{"formula": "interstitial H in amorphous In-Ge oxide (In:Ge = 5:1)", "case": "155-atom sample no. 4", "xc": "r²SCAN", "remark": "a learned potential made the glass; not checked against measurements; the RPA puts such levels lower in energy; the trap may ionise in a larger cell", "E_CBM − ε(+1/-1), each charge state in its own ground-state site [eV]": -0.82}
{"formula": "interstitial O2 in amorphous Ga-Zn-O (Ga:Zn = 2:1)", "case": "at a site beside a void where it rests at charge 0 as a triplet O2 molecule, with O bonded to no metal, and O bonded to no metal", "xc": "DD-PBE0", "remark": "a learned potential made the glass; not checked against measurements, and a related check on crystals missed; one site in one model", "(2−/0) thermodynamic transition level below the conduction band edge [eV]": 1.60, "(−/0) thermodynamic transition level below the conduction band edge [eV]": 1.44, "(2−/−) thermodynamic transition level below the conduction band edge [eV]": 1.76}
{"formula": "(O2)_i in amorphous In–Ga–Zn–O (In:Ga:Zn = 1:1:2)", "case": "at a site beside a void where it rests at charge 0 as a triplet O2 molecule, with O bonded to no metal, and O bonded to no metal", "xc": "HISS", "remark": "a learned potential made the glass; not checked against measurements, and a related check on crystals missed; one site in one model; includes a lasting rearrangement of the glass", "(2−/0) thermodynamic transition level below the conduction band edge [eV]": 0.93, "(2−/−) thermodynamic transition level below the conduction band edge [eV]": 1.02}
{"formula": "interstitial O in non-crystalline In-Ga oxide of metal ratio In:Ga = 1:1", "case": "at a site where it rests at charge 0 as a peroxide ion, with O bonded to Ga at 1.91 Å, In at 2.38 Å, and O bonded to In at 2.12 Å, In at 2.13 Å", "xc": "r²SCAN", "remark": "a learned potential made the glass; not checked against measurements, and a related check on crystals missed; the RPA puts such levels lower in energy; one site in one model", "(2−/0) thermodynamic transition level below the conduction band edge [eV]": 0.60}
{"formula": "interstitial H in non-crystalline In-Mg oxide of metal ratio In:Mg = 5:1", "case": "145-atom sample no. 4", "xc": "r²SCAN", "remark": "a learned potential made the glass; not checked against measurements; the RPA puts such levels lower in energy", "position of the (+1/-1) defect level below the bottom of the conduction band (energetically most favourable site for each charge, hydride centres only at -1) [eV]": -1.27, "E_CBM − ε(+1/-1), each charge state in its own ground-state site [eV]": -0.89}
{"formula": "O-vacancy defect in an a-In-Zn-O film composition of In:Zn = 2:1 (atomic)", "case": "mean over 6 sites with 3 In around the O site", "xc": "HSE", "remark": "a learned potential made the glass; not checked against measurements; the RPA puts such levels lower in energy; some of its traps are shallow in r2SCAN, and may ionise in a larger cell; leaves out sites that trap nothing; at some sites another trap is over 1 eV lower", "thermodynamic transition level ε(+2/0) measured downwards from the CBM, after any downhill hop in each charge state [eV]": -0.56}
{"formula": "fluorine substituting for oxygen in amorphous indium gallium zinc oxide (In:Ga:Zn = 5:1:6)", "case": "at an O site originally bonded to Ga at 1.87 Å, Zn at 2.02 Å, Zn at 2.10 Å, Zn at 2.14 Å", "xc": "HISS", "remark": "a learned potential made the glass; not checked against measurements; one site in one model; one of its charges may have a lower form; may include the glass's own relaxation; includes a lasting rearrangement of the glass", "(−/+) thermodynamic transition level below the conduction band edge [eV]": -0.68}
{"formula": "tetragonal GeSi3", "sg": "P-4m2, #115", "case": "oxygen dopant on a germanium site, an ordered alloy", "xc": "DD-RSH-CAM", "remark": "a charge may not be stable; this method missed its lab check", "(−/0) thermodynamic transition level below the conduction band edge [eV]": 0.11}